First-principles data

Crystal  Symmetry  System  Theory  Remark  Result
hydroxylated (-111) face of monoclinic-phase HfO₂ with singly coordinated OH at 2.3 nm⁻² and bridging OH at 2.3 nm⁻²  -  band of the antisymmetric C-H stretch of CH3 bonded to In (4 modes per cell) at the reacting site after the step O-H* + InMe3 → O-InMe2* + CH4, lateral cell size 1.3 nm²  rev-vdW-DF2  such values missed their lab check in r2SCAN+rVV10; the product may have lower forms  harmonic freq. (intensity-weighted avg.) 3030 cm⁻¹
wurtzite BeO  P63mc  vacancy of Be, net spin 3 μB at charge +1 and 2 μB at charge 0  r2SCAN  such values missed their lab check  photoluminescence linewidth at 0 K for recombination of a conduction-band electron with the defect in charge state +1 0.65 eV
m-zirconium dioxide  -  iridium-on-zirconium substitution (IrZr), charge +3, spin 2, about C1 symmetry, nucleus: Zr with 7 O at 2.04 to 2.26 Å, 3.23 Å from the atom with the most spin  PBEsol on HSE06 geometries  hardly checked against measurements for such a metal; not a gapped ground state in this method; the isotropic part is numerically unsure by about 3 MHz; the isotropic part lacks core polarization  ⁹¹Zr isotropic hyperfine coupling constant -4.89 MHz
Zn on Si's site near the interface of amorphous SiO2 on amorphous InGaZnO4 (model 2)  -  1.6 Å into the amorphous SiO2 from interface 2, at a site bonded to 4 O  HSE06  one site in one model  total spin magnetic moment (q = +1) 1 Bohr magnetons; shortest interatomic distance from the Zn atom to a bonded neighbour, O, charge state +1 1.825 Å; IAO partial charge on Zn (charge state +1) 1.52 e; maximum Hirshfeld spin moment on a single atom (O), charge state +1 0.47 Bohr magnetons
SiHCl₃ adsorbed on the Br-precovered Si-terminated C54-TiSi₂(111) surface (8.8 Br/nm²)  -  simulation cell of 1.36 nm² in the surface plane  RPBE//rev-vdW-DF2  the same calculation in rev-vdW-DF2 missed its lab check on clean surfaces; the surface itself rearranges; the layer has a lower arrangement that the search missed; the search may have missed a lower arrangement of the layer; may include a further rebuilding of the surface; the layer is metastable  adsorption energy (negative values indicate binding) 0.19 eV
I-covered Rh(111) at a coverage of 1.3 I atoms/nm², starting from the clean surface  -  reaction HI(g) → I(surface) + 1/2 H2(g), lateral cell area of 0.75 nm²  RPBE//r2SCAN+rVV10  r2SCAN+rVV10 missed its lab check; its electronic state is in doubt; r2SCAN+rVV10's magnetism here may be an artefact  mean ΔE_rxn from zero up to this coverage -1.58 eV
the reaction CH3CHC* → CH2CHC* + H* on Al-terminated Ni2Al3(10-11)  -  -  harmonic transition-state theory on optB88-vdW//rev-vdW-DF2  the same calculation in rev-vdW-DF2 missed its lab check on barriers  lg(k_fwd/s⁻¹) at 200 °C 2.6; lg(k_fwd/s⁻¹) at 300 °C 4.4; lg(k_fwd/s⁻¹) at 400 °C 5.6; log10 kb (s⁻¹ per site, unit coverages) at 300 °C 3.1
transition state of the gas-phase abstraction Ru(chd)(CO)3 + O → Ru(cyclo[CH2CHCHCHCHCH])(CO)3 + OH  -  triplet path; chd: 1,3-cyclohexadiene  ωB97X-D3(BJ)  -  breaking C–H bond length 1.25 Å; bond order (Mayer) of the C–H bond undergoing cleavage 0.60; incipient O–H bond distance 1.26 Å; O–H Mayer bond order (forming bond) 0.39